First-principles data

orthorhombic TiSi in Pnma, vacancy-mediated migration of nickel, substituting for Si, with an Si vacancy partner, cell setting b < c < a; optB86b-vdW on r2SCAN geometries (remark: not checked against measurements); solute-vacancy binding energy (positive if they attract) 0.10 eV